compound, symmetry, method, result
Sn4S5, I4/m, r2SCAN+rVV10, N_5s(EF) of Sn in states/(eV·Sn atom) 0.26; N_5p(EF) of Sn in states/(eV·Sn atom) 0.12; N_3p(EF) of S in states/(eV·S atom) 0.32
orthorhombic MnVAs, No. 62, r²SCAN, N_3d(EF) of V in states/(eV·V atom) 0.59; N_3d(EF) of Mn in states/(eV·Mn atom) 0.32; N_4s(EF) of As in states/(eV·As atom) 0.007; N_4p(EF) of As in states/(eV·As atom) 0.044
orthorhombic Pd5NbTi6, No. 71, r²SCAN, N_3d(EF) of Ti in states/(eV·Ti atom) 1.45; N_4d(EF) of Nb in states/(eV·Nb atom) 0.33; N_4d(EF) of Pd in states/(eV·Pd atom) 0.34
monoclinic Cu3Ni7, No. 12, r²SCAN, N_3d(EF) of Ni in states/(eV·Ni atom) 0.88; N_3d(EF) of Cu in states/(eV·Cu atom) 0.21
Sc6Ir2In, Immm, r²SCAN, N_3d(EF) of Sc in states/(eV·Sc atom) 1.10; N_5d(EF) of Ir in states/(eV·Ir atom) 0.22; N_5s(EF) of In in states/(eV·In atom) 0.023; N_5p(EF) of In in states/(eV·In atom) 0.29
tetragonal Ga2Mg3, No. 127, r²SCAN, N_4s(EF) of Ga in states/(eV·Ga atom) 0.064; N_4p(EF) of Ga in states/(eV·Ga atom) 0.51
Mg3TaPt4, P4/mmm, r²SCAN, N_5d(EF) of Ta in states/(eV·Ta atom) 0.95; N_5d(EF) of Pt in states/(eV·Pt atom) 0.20
AgIn4Ga2, Cc, r²SCAN, N_4d(EF) of Ag in states/(eV·Ag atom) 0.047; N_5s(EF) of In in states/(eV·In atom) 0.099; N_5p(EF) of In in states/(eV·In atom) 0.31; N_4s(EF) of Ga in states/(eV·Ga atom) 0.062; N_4p(EF) of Ga in states/(eV·Ga atom) 0.29
tetragonal Ag2Mg9Sr, No. 141, r²SCAN, N_4d(EF) of Sr in states/(eV·Sr atom) 1.37; N_4d(EF) of Ag in states/(eV·Ag atom) 0.027
MgPd4Zn5, P4/mmm, r²SCAN, N_4d(EF) of Pd in states/(eV·Pd atom) 0.19; N_3d(EF) of Zn in states/(eV·Zn atom) 0.006
monoclinic IrRh2La6Te3, No. 12, r2SCAN+rVV10, N_5d(EF) of La in states/(eV·La atom) 0.84; N_4f(EF) of La in states/(eV·La atom) 0.076; N_4d(EF) of Rh in states/(eV·Rh atom) 0.094; N_5d(EF) of Ir in states/(eV·Ir atom) 0.071; N_5s(EF) of Te in states/(eV·Te atom) 0.012; N_5p(EF) of Te in states/(eV·Te atom) 0.17
cubic AlIrLa4, No. 216, r²SCAN, N_5d(EF) of La in states/(eV·La atom) 1.00; N_4f(EF) of La in states/(eV·La atom) 0.11; N_5d(EF) of Ir in states/(eV·Ir atom) 0.29; N_3p(EF) of Al in states/(eV·Al atom) 0.42
Sc2Rh3Sn, P-3m1, r²SCAN, N_3d(EF) of Sc in states/(eV·Sc atom) 0.36; N_4d(EF) of Rh in states/(eV·Rh atom) 0.82; N_5s(EF) of Sn in states/(eV·Sn atom) 0.024; N_5p(EF) of Sn in states/(eV·Sn atom) 0.56
monoclinic ZrMn2Tl3Se6, No. 12, r2SCAN+rVV10, N_6s(EF) of Tl in states/(eV·Tl atom) 0.095; N_6p(EF) of Tl in states/(eV·Tl atom) 0.055; N_3d(EF) of Mn in states/(eV·Mn atom) 0.33; N_4d(EF) of Zr in states/(eV·Zr atom) 0.19; N_4p(EF) of Se in states/(eV·Se atom) 0.39
tetragonal SnZrAu2, No. 123, r²SCAN, N_5d(EF) of Au in states/(eV·Au atom) 0.17; N_4d(EF) of Zr in states/(eV·Zr atom) 1.33; N_5s(EF) of Sn in states/(eV·Sn atom) 0.037; N_5p(EF) of Sn in states/(eV·Sn atom) 0.19
cubic Ru2Bi2O7, No. 227, r²SCAN, N_6s(EF) of Bi in states/(eV·Bi atom) 0.013; N_6p(EF) of Bi in states/(eV·Bi atom) 0.083; N_4d(EF) of Ru in states/(eV·Ru atom) 0.93; N_2p(EF) of O in states/(eV·O atom) 0.080